First-principles data

| compound | space group | case | theory | result |
|---|---|---|---|---|
| chalcopyrite CuAlSe2 | - | carriers: holes | PBEsol, with HSE06's band energies | acoustic phonons' share of the holes' resistance, to the nearest 5% 0.00 %; holes' density-of-states mass on HSE06's bands 0.78 mₑ |
| rhombohedral Al2S3 (aluminum sulfide) | R-3c | - | PBEsol, with HSE06's band energies | acoustic phonons' share of the holes' resistance, to the nearest 5% 5 %; momentum relaxation time of holes 20 fs; hole mobility along c, where the crystal is tetragonal, trigonal or hexagonal 32 cm²/(V s); hole mobility from full matrix elements, along the best axis 46 cm²/(V s); size of the Seebeck coefficient with 10¹⁸ holes per cm³, by that model 560 μV/K; holes' density-of-states mass on HSE06's bands 2.66 mₑ |
| CdGeO3 ilmenite | R-3 | - | PBEsol, with HSE06's band energies | acoustic phonons' share of the holes' resistance, to the nearest 5% 0.00 %; momentum relaxation time of holes 5 fs; hole mobility along c, where the crystal is tetragonal, trigonal or hexagonal 3 cm²/(V s); hole mobility from full matrix elements, along the best axis 3 cm²/(V s); size of the Seebeck coefficient with 10¹⁸ holes per cm³, by that model 750 μV/K; holes' density-of-states mass on HSE06's bands 13.90 mₑ |
| orthorhombic Mg2VN3 (magnesium vanadium nitride) | Cmc21 | - | PBEsol, with HSE06's band energies | acoustic phonons' share of the holes' resistance, to the nearest 5% 30 %; momentum relaxation time of holes 22 fs; hole mobility from full matrix elements, along the best axis 29 cm²/(V s); size of the Seebeck coefficient with 10¹⁸ holes per cm³, by that model 600 μV/K; holes' density-of-states mass on HSE06's bands 3.28 mₑ; weighted hole mobility, the mobility times the density-of-states mass to the power 3/2 130 cm²/(V s) |
| 2H-AlN | - | - | PBEsol, with HSE06's band energies | acoustic phonons' share of the holes' resistance, to the nearest 5% 55 %; momentum relaxation time of holes 32 fs; hole mobility along c, where the crystal is tetragonal, trigonal or hexagonal 120 cm²/(V s); hole mobility from full matrix elements, along the best axis 120 cm²/(V s); size of the Seebeck coefficient with 10¹⁸ holes per cm³, by that model 530 μV/K; holes' density-of-states mass on HSE06's bands 1.62 mₑ |
| sphalerite-type CdSe | - | - | PBEsol, with HSE06's band energies | acoustic phonons' share of the holes' resistance, to the nearest 5% 10 %; momentum relaxation time of holes 26 fs; hole mobility from full matrix elements, along the best axis 64 cm²/(V s); size of the Seebeck coefficient with 10¹⁸ holes per cm³, by that model 480 μV/K; holes' density-of-states mass on HSE06's bands 1.05 mₑ; weighted hole mobility 69 cm²/(V s) |
| monoclinic Al2Te3 (aluminum telluride) | Cc | - | PBEsol, with HSE06's band energies | acoustic phonons' share of the holes' resistance, to the nearest 5% 10 %; momentum relaxation time of holes 17 fs; hole mobility from full matrix elements, along the best axis 80 cm²/(V s); size of the Seebeck coefficient with 10¹⁸ holes per cm³, by that model 440 μV/K; holes' density-of-states mass on HSE06's bands 0.88 mₑ; weighted hole mobility, the mobility times the density-of-states mass to the power 3/2 37 cm²/(V s) |
| CdI2-type SiS2 | - | - | PBEsol, with HSE06's band energies | acoustic phonons' share of the holes' resistance, to the nearest 5% 25 %; momentum relaxation time of holes 16 fs; hole mobility along c, where the crystal is tetragonal, trigonal or hexagonal 68 cm²/(V s); hole mobility from full matrix elements, along the best axis 68 cm²/(V s); size of the Seebeck coefficient with 10¹⁸ holes per cm³, by that model 610 μV/K; holes' density-of-states mass on HSE06's bands 4.58 mₑ |
| monoclinic NaAsS2 | P21/c | - | PBEsol, with HSE06's band energies | acoustic phonons' share of the holes' resistance, to the nearest 5% 5 %; momentum relaxation time of holes 13 fs; hole mobility from full matrix elements, along the best axis 18 cm²/(V s); size of the Seebeck coefficient with 10¹⁸ holes per cm³, by that model 510 μV/K; holes' density-of-states mass on HSE06's bands 1.86 mₑ; weighted hole mobility, the mobility times the density-of-states mass to the power 3/2 42 cm²/(V s) |
| Zn2SnS4 | I-4 | carriers: holes | PBEsol, with HSE06's band energies | acoustic phonons' share of the holes' resistance, to the nearest 5% 5 %; holes' density-of-states mass on HSE06's bands 1.27 mₑ |
| defect chalcopyrite CdAl2Te4 | I-4 | - | PBEsol, with HSE06's band energies | acoustic phonons' share of the holes' resistance, to the nearest 5% 5 %; momentum relaxation time of holes 34 fs; hole mobility along c, where the crystal is tetragonal, trigonal or hexagonal 70 cm²/(V s); hole mobility from full matrix elements, along the best axis 94 cm²/(V s); size of the Seebeck coefficient with 10¹⁸ holes per cm³, by that model 400 μV/K; holes' density-of-states mass on HSE06's bands 0.56 mₑ |
| chalcopyrite MgSnP2 | - | carriers: holes | PBEsol, with HSE06's band energies | acoustic phonons' share of the holes' resistance, to the nearest 5% 15 %; holes' density-of-states mass on HSE06's bands 0.66 mₑ |
| tetragonal Cd4BeTe5 (cadmium beryllium telluride) | I-4 | - | PBEsol, with HSE06's band energies | acoustic phonons' share of the holes' resistance, to the nearest 5% 10 %; momentum relaxation time of holes 33 fs; hole mobility along c, where the crystal is tetragonal, trigonal or hexagonal 98 cm²/(V s); hole mobility from full matrix elements, along the best axis 110 cm²/(V s); size of the Seebeck coefficient with 10¹⁸ holes per cm³, by that model 440 μV/K; holes' density-of-states mass on HSE06's bands 0.70 mₑ |
| defect chalcopyrite CdIn2Se4 | - | - | PBEsol, with HSE06's band energies | acoustic phonons' share of the holes' resistance, to the nearest 5% 5 %; momentum relaxation time of holes 23 fs; hole mobility along c, where the crystal is tetragonal, trigonal or hexagonal 39 cm²/(V s); hole mobility from full matrix elements, along the best axis 59 cm²/(V s); size of the Seebeck coefficient with 10¹⁸ holes per cm³, by that model 430 μV/K; holes' density-of-states mass on HSE06's bands 0.61 mₑ |
| post-perovskite CaPtO3 | - | - | PBEsol, with HSE06's band energies | acoustic phonons' share of the holes' resistance, to the nearest 5% 0.00 %; momentum relaxation time of holes 6 fs; hole mobility from full matrix elements, along the best axis 8 cm²/(V s); size of the Seebeck coefficient with 10¹⁸ holes per cm³, by that model 700 μV/K; holes' density-of-states mass on HSE06's bands 7.65 mₑ; weighted hole mobility, the mobility times the density-of-states mass to the power 3/2 68 cm²/(V s) |
| tetragonal ZnIn2SnP4 (zinc indium tin phosphide) | I-42m | - | PBEsol, with HSE06's band energies | acoustic phonons' share of the holes' resistance, to the nearest 5% 15 %; momentum relaxation time of holes 76 fs; hole mobility along c, where the crystal is tetragonal, trigonal or hexagonal 230 cm²/(V s); hole mobility from full matrix elements, along the best axis 260 cm²/(V s); size of the Seebeck coefficient with 10¹⁸ holes per cm³, by that model 430 μV/K; holes' density-of-states mass on HSE06's bands 0.64 mₑ |
| tetragonal AgCd2AlSe4 (silver cadmium aluminum selenide) | I-42m | - | PBEsol, with HSE06's band energies | acoustic phonons' share of the holes' resistance, to the nearest 5% 5 %; momentum relaxation time of holes 16 fs; hole mobility along c, where the crystal is tetragonal, trigonal or hexagonal 36 cm²/(V s); hole mobility from full matrix elements, along the best axis 36 cm²/(V s); size of the Seebeck coefficient with 10¹⁸ holes per cm³, by that model 500 μV/K; holes' density-of-states mass on HSE06's bands 1.61 mₑ |
| orthorhombic Si2S3 | Pnma | - | PBEsol, with HSE06's band energies | acoustic phonons' share of the holes' resistance, to the nearest 5% 35 %; momentum relaxation time of holes 23 fs; hole mobility from full matrix elements, along the best axis 93 cm²/(V s); size of the Seebeck coefficient with 10¹⁸ holes per cm³, by that model 460 μV/K; holes' density-of-states mass on HSE06's bands 1.26 mₑ; weighted hole mobility, the mobility times the density-of-states mass to the power 3/2 83 cm²/(V s) |